Simulation summary

With r2SCAN+rVV10, we obtain for Nb3BrCl7 (space group Cm) an electron mass (along b) of 4.7 m_e, an electron mass (at 11° from a) of 4.9 m_e and an electron mass (at 11° from the normal to the ab plane) of 8.6 m_e. With r2SCAN+rVV10, we obtain for rhombohedral ordered RbMg0.5Zn0.5Cl3 (space group No. 166) an electron mass (in the ab plane) of 0.42 m_e and an electron mass (along c) of 1.8 m_e. With r2SCAN+rVV10, we obtain for Rb2Pb3Cl8 (space group C2/m) an electron mass (along b) of 0.40 m_e, an electron mass (at 4° from c) of 0.71 m_e and an electron mass (at 4° from the normal to the bc plane) of 1.6 m_e. Calculations on trigonal CeLaO2Se (space group No. 156) with DFT (r2SCAN) yield an electron mass (in the ab plane) of 2.3 m_e and an electron mass (along c) of 3.1 m_e. Calculations on RbTiSe2S (space group P-1) with r2SCAN+rVV10 yield an electron mass (at 10° from a) of 0.86 m_e, an electron mass (at 11° from the normal to the ab plane) of 2.2 m_e and an electron mass (at 8° from the normal to the ac plane) of 14 m_e. Calculations on monoclinic CaNi2O4 (space group No. 15) with r2SCAN+U yield an electron mass (at 6° from a) of 2.4 m_e, an electron mass (along b) of 2.6 m_e and an electron mass (at 6° from the normal to the ab plane) of 9.6 m_e. With DFT (r2SCAN), we obtain for monoclinic Na3NdS6Y2 (space group No. 12) an electron mass (along a) of 0.52 m_e, an electron mass (along b) of 0.52 m_e and an electron mass (normal to the ab plane) of 0.72 m_e. Calculations on trigonal ordered K1.5Li0.5ZnH4 (space group No. 164) with DFT (r2SCAN) yield an electron mass (in the ab plane) of 0.64 m_e and an electron mass (along c) of 0.48 m_e.